Calculated properties

PBEsol predicts that In2Ge2O5 (P-3m1) (remark: doubtful: it includes the strain energy of another functional's geometry) has a formation energy per atom of -1.09 eV/atom. SevenNet-0 (machine-learned potential) predicts that ZrPtAu7 (Imm2) has a formation energy per atom of -0.27 eV/atom. SevenNet-l3i5 (machine-learned potential) gives Ca2TeF2 (P-3m1) a formation energy per atom of -2.93 eV/atom. WC predicts that Cr2MoVN4 (P3m1) (P3m1 order with 4% unlike pairs) (remark: doubtful: it includes the strain energy of another functional's geometry) has a formation energy per atom of -1.05 eV/atom.